{"formula": "tetragonal K₃CrO₈", "sg": "I-42m", "case": "neutral Li interstitial defect, 24-atom cell, from the pure elements", "xc": "SCAN", "remark": "doubtful: it includes the strain energy of another functional's geometry", "formation energy [eV]": -1.26}
{"formula": "monoclinic La₂ZnO₄", "sg": "C2/m", "xc": "r²SCAN", "formation energy [eV/atom]": -3.05}
{"formula": "monoclinic MgIn₂", "sg": "Cm", "case": "(010) surface plane, 8.4 Å film", "xc": "HSE", "calculated band gap [eV]": 0.00}
{"formula": "tetragonal Ti₄Rh₅Al", "sg": "P4/mmm", "case": "(110) surface plane, 8.2 Å film", "xc": "r²SCAN", "density of states within about 0.2 eV of the Fermi level [states/eV per atom]": 0.830}
{"formula": "monoclinic Ba₂TiOF₆", "sg": "Cc", "case": "Cl on the F site (site 2 of 6), 1 in 24", "xc": "HSE", "calculated widest gap near the Fermi level [eV]": 5.362, "calculated gap between filled and empty levels [eV]": 5.362}
{"formula": "rhombohedral SrNiAl₂", "sg": "R3m", "case": "(11-20) surface plane, 8.4 Å film", "xc": "r²SCAN", "surface energy [J/m2]": 1.04}
{"formula": "tetragonal Zn₂InAl₂", "sg": "I4/mmm", "case": "(100) surface plane, 9.9 Å film", "xc": "BEEF-vdW", "remark": "doubtful", "density of states within about 0.2 eV of the Fermi level [states/eV per atom]": 0.462}
{"formula": "tetragonal RbSrSb", "sg": "P4/nmm", "xc": "TASK", "hole mass (harmonic mean over directions) [m_e]": 1.323}
{"formula": "tetragonal CoRu₃Cu₂Al₆", "sg": "I4mm", "xc": "GGA-PBEsol", "remark": "doubtful", "energy of mixing from Ru2CuAl3 and Co2CuAl3 in the P4/mmm structure [meV/atom]": 11.01}
{"formula": "monoclinic PbSnS₂", "sg": "C2/m", "case": "(010) surface plane, 6.2 Å film", "xc": "r²SCAN", "surface energy [J/m2]": 0.42}
{"formula": "hexagonal SrAg₃Ga₂", "sg": "P6/mmm", "case": "neutral Sr vacancy, 36-atom cell", "xc": "r²SCAN", "density of states within about 0.4 eV of the Fermi level [states/eV per atom]": 0.402}
{"formula": "orthorhombic TiCoGe", "sg": "Pnma", "xc": "GGA-PBEsol", "formation energy [eV/atom]": -0.69}